Simulation summary

(0001) surface of ruthenium with every fcc hollow occupied by one hydrogen atom, Si atom (bonded to 3 H, and to 3 Ru of the surface) of intact adsorbed SiH2, surface coverage 0.99 nm⁻² by r2SCAN+rVV10 (remark: a bond of the surface opens) -> distance from Si to its nearest bonded H neighbour 1.49 angstrom, distance from Si to its farthest bonded H neighbor 1.66 angstrom, minimum adsorbate–substrate bond length d(Si–Ru) 2.36 angstrom, maximum bond length r_max(Si–Ru_surf) 2.84 angstrom, height relative to the topmost heavy atom of the surface before adsorption 2.1 angstrom
hydroxylated α-cristobalite SiO2(101) (single silanols, 4.9 OH/nm²), Si atom (in a molecule with no bond to the surface; bonded to 3 H and N) of intact adsorbed SiH3(NMe2), surface coverage 0.61 nm⁻² by r2SCAN+rVV10 -> distance from Si to its nearest bonded H neighbour 1.48 angstrom, distance from Si to its farthest bonded H neighbor 1.49 angstrom, d(Si–N) 1.75 angstrom, height relative to the topmost heavy atom of the surface before adsorption 1.7 angstrom